Computed values

We ran MACE-MPA-0 (machine-learned potential) on a (010)-oriented surface of PdPtSi$_2$ [Pmc2$_1$] (5.9 Å slab) and found that its E$_{surf}$ is 1.70 J/m2.
When the (101) surface of WNi [P4/mmm] (10.8 Å film) is calculated with GGA-PBEsol, the E$_{surf}$ is 2.67 J/m2.
We ran MACE-MPA-0 (machine-learned potential) on a (11$\bar{2}$0)-oriented surface of SnCdAs$_2$ [R$\bar{3}$m] (6.0 Å slab) and found that its E$_{surf}$ is 0.46 J/m2.
We ran r²SCAN+D3(BJ)-ATM on a (100)-oriented surface of GaCuS$_2$ [Pmn2$_1$] (3.8 Å slab) and found that its E$_{surf}$ is 0.46 J/m2.
We ran r²SCAN on a (10$\bar{1}$0)-oriented surface of WV$_2$C$_3$ [P$\bar{6}$2c] (8.5 Å slab) (remark: doubtful: it includes the strain energy of another functional's geometry) and found that its E$_{surf}$ is 3.00 J/m2.
When the (11-20) surface of Pb2CGe [R3m] (6.2 Å film) is calculated with GGA-PBEsol (remark: doubtful: it includes the strain energy of another functional's geometry), the E$_{surf}$ is -0.19 J/m2.
We ran WC on a (11$\bar{2}$0)-oriented surface of GaBP$_2$ [P3m1] (8.8 Å slab) (remark: doubtful: it includes the strain energy of another functional's geometry) and found that its E$_{surf}$ is 0.63 J/m2.
We ran GGA-PBEsol on a (111)-oriented surface of Mg$_2$Si [Fm$\bar{3}$m] (14.6 Å slab) and found that its E$_{surf}$ is 0.67 J/m2.
We ran GGA-PBE on a (010)-oriented surface of ordered NbAs$_{0.5}$P$_{0.5}$ [Pc] (4.8 Å slab) (remark: doubtful: it includes the strain energy of another functional's geometry) and found that its E$_{surf}$ is 1.60 J/m2.
We ran GGA-PBE on a (100)-oriented surface of FeSbAs [Pmn2$_1$] (4.6 Å slab) (remark: doubtful) and found that its E$_{surf}$ is 1.04 J/m2.
We ran EAM (force field) on the (010) surface of FeCoNi [Imm2] (8.7 Å film) and found that its E$_{surf}$ is 1.85 J/m2.
When a (11$\bar{2}$0)-oriented surface of IrAl [R$\bar{3}$m] (7.0 Å slab) is calculated with r²SCAN (remark: doubtful: it includes the strain energy of another functional's geometry), the E$_{surf}$ is 2.26 J/m2.
We ran MACE-MPA-0 (machine-learned potential) on a (100)-oriented surface of Ni$_2$Ti$_2$GeSi [Pmn2$_1$] (3.6 Å slab) and found that its E$_{surf}$ is 1.91 J/m2.
We ran PET-MAD-S 1.6 (machine-learned potential) on a (010)-oriented surface of BiSb [P2$_1$/m] (6.7 Å slab) and found that its E$_{surf}$ is 0.55 J/m2.
When a (11$\bar{2}$0)-oriented surface of Sn$_2$LiAs$_2$ [R$\bar{3}$m] (8.0 Å slab) is calculated with r²SCAN (remark: doubtful: it includes the strain energy of another functional's geometry), the E$_{surf}$ is 0.63 J/m2.
We ran r²SCAN on a (111)-oriented surface of fcc Al (11.7 Å slab) and found that its E$_{surf}$ is 0.97 J/m2. As measured, Al (fcc, Fm-3m) has a mean surface energy of 1.14 J/m².
We ran MACE-MPA-0 (machine-learned potential) on the (100) surface of TaW [C2/m] (6.4 Å film) and found that its E$_{surf}$ is 3.42 J/m2.
We ran PET-OMat-S (machine-learned potential) on a (11$\bar{2}$0)-oriented surface of WAlCN [P3m1] (9.4 Å slab) and found that its E$_{surf}$ is 1.60 J/m2.
We ran MEAM (force field) on a (110)-oriented surface of body-centered cubic Mo (13.2 Å slab) and found that its E$_{surf}$ is 2.84 J/m2. Experimentally, Mo (Im-3m) has a mean surface energy of 2.6 J/m².
When a (10$\bar{1}$0)-oriented surface of δ′-NbN [P6$_3$/mmc] (5.0 Å slab) is calculated with GGA-PBEsol, the E$_{surf}$ is 2.28 J/m2.
When the (110) surface of NaBi [P4/mmm] (7.2 Å film) is calculated with GGA-PBE, the E$_{surf}$ is 0.42 J/m2.
We ran GGA-PBE on a (101)-oriented surface of CuO [P4$_2$/mmc] (10.3 Å slab) and found that its E$_{surf}$ is 0.57 J/m2.
When a (100)-oriented surface of SnLiSb [Cmc2$_1$] (4.3 Å slab) is calculated with GGA-PBEsol, the E$_{surf}$ is 0.47 J/m2.
When the (100) surface of ZnSiO3 [C2/m] (5.0 Å film) is calculated with GGA-PBE, the E$_{surf}$ is 1.10 J/m2.
When a (001)-oriented surface of YB$_{12}$ [Fm$\bar{3}$m] (3.7 Å slab) is calculated with GGA-PBEsol, the E$_{surf}$ is 3.79 J/m2.
We ran GGA-PBEsol on a (110)-oriented surface of SnFeRu$_2$ [Fm$\bar{3}$m] (6.5 Å slab) and found that its E$_{surf}$ is 2.05 J/m2.
We ran PET-OMat-S (machine-learned potential) on the (001) surface of SnS2 [Fd-3m] (5.2 Å film) and found that its E$_{surf}$ is 0.28 J/m2.
We ran PET-OMat-S (machine-learned potential) on a (100)-oriented surface of SnCu$_3$ [Pmmn] (4.3 Å slab) and found that its E$_{surf}$ is 0.97 J/m2.
We ran SevenNet-l3i5 (machine-learned potential) on a (0001)-oriented surface of SnInAu [R$\bar{3}$m] (15.3 Å slab) and found that its E$_{surf}$ is 0.26 J/m2.
We ran GGA-PBE on a (110)-oriented surface of ZB InP (12.5 Å slab) (remark: doubtful: it includes the strain energy of another functional's geometry) and found that its E$_{surf}$ is 0.62 J/m2. In experiments on it, the surface energy is 0.86 J/m² ((110) face, fracture surface energy).
When the (010) surface of Ga3P2As [Imm2] (5.8 Å film) is calculated with GGA-PBEsol, the E$_{surf}$ is 0.91 J/m2.
When a (001)-oriented surface of Mo$_2$W [Fmmm] (13.3 Å slab) is calculated with PET-OMAD-S (machine-learned potential), the E$_{surf}$ is 3.00 J/m2.